Calculated properties

We ran one-shot HSE06 on r²SCAN+rVV10 orbitals and geometries on a slab model of the antipolar orthorhombic Pbca ZrO<sub>2</sub> (001) surface (free-standing, 6 cation layers) (indexed on a 10.1 × 5.3 × 5.1 Å cell, with 5 H2O taken up on each face per 53 Å² cell) (remark: not checked against measurements; some molecules are loosely bound and turn easily; sensitive to the arrangement of H) and found that its change in ionisation energy from the bare film (from the bulk band edge, mean of both faces) is -1.13 eV.
When a slab model of the orthorhombic Pca21 HfO<sub>2</sub> (010) surface (free-standing, 6 cation layers) (polar axis c, with 1 NH3 taken up on each face per 26 Å² cell) is calculated with one-shot HSE06 on r²SCAN+rVV10 orbitals and geometries (remark: not checked against measurements; sensitive to the arrangement of H), the change in ionisation energy from the bare film (from the bulk band edge, mean of both faces) is -2.07 eV.
When a free-standing (010) slab of monoclinic (P21/c) Hf<sub>0.5</sub>Zr<sub>0.5</sub>O<sub>2</sub> with 6 cation layers (Hf and Zr in alternate planes, with 2 NH3 taken up on each face per 27 Å² cell) is calculated with one-shot HSE06 on r²SCAN+rVV10 orbitals and geometries (remark: not checked against measurements; sensitive to the arrangement of H), the change in ionisation energy from the bare film (from the bulk band edge, mean of both faces) is -3.39 eV.
When an unsupported (001) thin film of brookite-phase TiO<sub>2</sub> with 6 cation layers (indexed on a 9.2 × 5.4 × 5.1 Å cell, with 2 HCl taken up on each face per 50 Å² cell) is calculated with one-shot HSE06 on r²SCAN+rVV10 orbitals and geometries (remark: not checked against measurements; sensitive to the arrangement of H), the change in ionisation energy from the bare film (from the bulk band edge, mean of both faces) is 0.69 eV.